Computed values

We ran harmonic transition-state theory on rev-vdW-DF2 on the reaction Ru(CH2CHCHCH2)(PhEt)* → Ru(CH2CHCHCH2)* + PhEt* on Ru(10-15) precovered with 1.2 PhEt per nm² (1.69 nm² cell, PhEt: ethylbenzene) (remark: this method missed its lab check on clean surfaces' barriers; the barrier may be too high, as the path starts above the reactants' lowest state; the saddle has no imaginary mode on a rigid slab; may be too fast, as any rise to the separated fragments isn't counted) and found that its log10 γ (reaction probability per gas-phase collision with the surface, no blocking by the layer, 300 °C) is 0.0. We ran harmonic transition-state theory on RPBE//rev-vdW-DF2 on the elementary step RhCl(PF3)2* → RhCl(PF3)* + PF3* over Rh(211) in the presence of 7.3 preadsorbed CO species per nm² (surface cell area 1.78 nm²) (remark: may be too fast, as any rise to the separated fragments isn't counted) and found that its log10 γ (reaction probability per gas-phase collision with the surface, no blocking by the layer, 300 °C) is -6.7. We ran harmonic transition-state theory on RPBE//rev-vdW-DF2 on the reaction Mo(CH2CHCH2)Cp(CO)2* → MoCp(CO)2* + CH2CHCH2* on Mo(321) precovered with 1.8 (Cp) per nm² (surface cell area 1.67 nm²) (remark: the barrier may be far too high, as the path may not begin at the reactant's lowest pose; DFT didn't follow the whole path; may be too fast, as any rise to the separated fragments isn't counted) and found that its log10 γ (reaction probability per gas-phase collision with the surface, no blocking by the layer, 300 °C) is -0.2. When HCOOH* dissociation into COOH* + H* on the Ir(211) surface at an acac coverage of 1.6 nm⁻² (1.82 nm² cell, acac: acetylacetonate) is calculated with harmonic transition-state theory on rev-vdW-DF2 (remark: this method missed its lab check on clean surfaces' barriers; the layer has a lower arrangement that the search missed; counts from the reactant's rearranged layer; the top may be too high, as its layer is in a higher form than the reactant's; the search may have missed a lower arrangement of the layer; any barrier to entering the layer is left out), the log10 γ (reaction probability per gas-phase collision with the surface, no blocking by the layer, 300 °C) is 0.0.